{"compound": "HgPb3S4", "space_group": "Pm-3m", "method": "SCAN", "remark": "doubtful: it includes the strain energy of another functional's geometry", "formation energy [eV/atom]": -0.45}
{"compound": "lanthanum nickel germanide (LaNi₂Ge₂)", "space_group": "No. 139", "system": "(100) surface plane, t_film = 4.2 Å", "method": "PET-MAD-S 1.6 (machine-learned potential)", "surface energy [J/m2]": 1.29}